At the r2SCAN meta-GGA level, neutral Au_Ag in Mg₂Au₄AgZn in P4/mmm (pure-element reservoirs, 32-atom supercell) shows a ΔE_f of -0.10 eV.